Computed values

HSE run on V_N carrying 2 extra F atoms near the SiO2/GaN(1-100) heterointerface, 0.5 Å deep in GaN, measured from interface 1 (remark: one site in one model; its depth differs with its charge; not checked against measurements) finished: binding energy (positive if bound) relative to 2 separate atoms of interstitial F 5.2 Å into the GaN (Fermi level at the CBM of GaN) = 5.67 eV